Calculated properties

At the r²SCAN level, tetragonal silicon disulfide shows a heat of formation of -0.74 eV atom⁻¹. As measured, SiS2 (Ibam) has a formation enthalpy of -250.6 kJ/mol (298 K).
According to r²SCAN, PtGeTe in P2_13, no. 198 has a heat of formation of -0.48 eV atom⁻¹.
At the r²SCAN level, ZrTiW4 in F-43m, no. 216 shows a heat of formation of -0.04 eV atom⁻¹.
At the r²SCAN level, Bi6NbO12 in R-3, no. 148 shows a heat of formation of -1.54 eV atom⁻¹.
At the r²SCAN level, elpasolite Rb2NaScF6 shows a heat of formation of -3.59 eV atom⁻¹.
At the r²SCAN level, W3B2 in P4/mbm, no. 127 shows a heat of formation of -0.28 eV atom⁻¹.
At the r²SCAN level, Ba2Pb in Pnma shows a heat of formation of -0.74 eV atom⁻¹. Experimentally, it has a formation enthalpy of -201 kJ/mol.
At the r²SCAN level, 2H-cuprous ferrite in P6_3/mmc, no. 194 shows a heat of formation of -1.22 eV atom⁻¹. Experimentally, CuFeO2 (R-3m) has a formation enthalpy of -127.3 kcal/mol, or -1.38 eV/atom (single crystal, 298 K).
According to r2SCAN+rVV10, Sn3Se4 in Pbam, no. 55 has a heat of formation of -0.43 eV atom⁻¹.
At the r²SCAN level, Ba2MgO3 in Fddd, no. 70 shows a heat of formation of -2.54 eV atom⁻¹.
At the r2SCANh level, CaMgTe2 in R-3m, no. 166 shows a heat of formation of -1.49 eV atom⁻¹.
At the revTPSS level, rock-salt TiC in Fm-3m shows a heat of formation of -0.97 eV atom⁻¹. As measured, TiC (Fm-3m) has a formation enthalpy of -184.1 kJ/mol (NaCl type, 298 K).
According to r²SCAN, Mg2Ti5C3 in R-3m has a heat of formation of -0.65 eV atom⁻¹.
According to r²SCAN, Ag6AlF12 in R-3 has a heat of formation of -1.83 eV atom⁻¹.
At the r²SCAN level, ZrCuSiAs-type LaMnAsO shows a heat of formation of -2.20 eV atom⁻¹.
According to r2SCAN+rVV10, BaMg2P2 in P-3m1, no. 164 has a heat of formation of -1.13 eV atom⁻¹.